Calculated properties

PBEsol gives the band of the rock of CH3 bonded to Si (mixed with the antisymmetric Si-C stretch of CH3 bonded to Si; the 3rd highest in wavenumber of 3 such; one mode per cell) at the reacting site before the step O-SiMe3* + BCl3 → O-BCl2* + SiMe3Cl (earlier: SiMe3(NMe2) binds at O-H and loses NMe2 as HNMe2) on α-cristobalite SiO2(101) with 4.9 single silanols per nm² (1.6 nm² cell) (remark: not checked against measurements; rough, from few k-points) an IR band intensity per simulation cell (sum over both field directions parallel to the surface) of 12 km/mol.